| Compound | Case | Functional | Remark | Common logarithm of the limiting high-pressure reaction probability per collision at 100 °C | Common logarithm of the limiting high-pressure reaction probability per collision at 200 °C | Common logarithm of the limiting high-pressure reaction probability per collision at 300 °C | Common logarithm of the limiting high-pressure reaction probability per collision at 400 °C |
|---|---|---|---|---|---|---|---|
| gas-phase abstraction step [Ru(cymene)(chd)] + CH3 → [Ru(cyclo[C(C(CH3)2)CHCHC(CH3)CHCH])(chd)] + CH4 | chd: 1,3-cyclohexadiene, cymene: p-cymene | transition-state theory with Eckart tunneling on ωB97M-V//ωB97X-D3(BJ) | not checked against measurements | -8.1 | -7.4 | -6.9 | -6.4 |
| the gas-phase ligand exchange Ti(CH3)Cl3 + SiH2Cl2 → TiH(CH3)Cl2 + SiHCl3 | - | transition-state theory with Eckart tunneling on ωB97M-V//ωB97X-D3(BJ) | not checked against measurements | -21.0 | -17.7 | -15.6 | -14.1 |
| the gas-phase protolysis Pt(CH3O)(CH3)(cod) + CH3OH → Pt(CH3O)2(cod) + CH4 | cod: 1,5-cyclooctadiene | transition-state theory with Eckart tunneling on ωB97M-V//ωB97X-D3(BJ) | this method missed its lab check on rates | -28.1 | -23.6 | -20.5 | -18.4 |
| gas-phase protolysis Sc(MeCp)3 + HI → Sc(MeCp)2I + MeCpH | MeCpH: 1-methylcyclopentadiene | transition-state theory with Eckart tunneling on ωB97M-V//ωB97X-D3(BJ) | this method missed its lab check on rates | -6.4 | -6.0 | -5.7 | -5.5 |
| ligand swap between (COD)PtH(CH3) and AlH3 in the gas phase, forming (COD)PtH2 + AlH2(CH3) | cod: 1,5-cyclooctadiene | transition-state theory with Eckart tunneling on ωB97M-V//ωB97X-D3(BJ) | not checked against measurements; in ωB97M-V at 300 °C it's limited by collisions, so only an upper bound; one step's saddle wasn't found in DFT; overstated, as the saddle lies below the reactants | 0.0 | 0.0 | -0.2 | -0.5 |
| silyl-transfer reaction MoO2I2 + SiH2Cl2 → MoO2(SiHCl2)I + HI in the gas phase | - | transition-state theory with Eckart tunneling on ωB97M-V//ωB97X-D3(BJ) | not checked against measurements | -27.8 | -23.0 | -19.9 | -17.7 |
| gas-phase protolysis TaH3Cp2 + CH3C(O)OH → TaH2(CH3C(O)O)Cp2 + H2 | - | transition-state theory with Eckart tunneling on ωB97M-V//ωB97X-D3(BJ) | this method missed its lab check on rates; part of the path wasn't followed, so the barrier may be higher | -17.7 | -15.1 | -13.5 | -12.3 |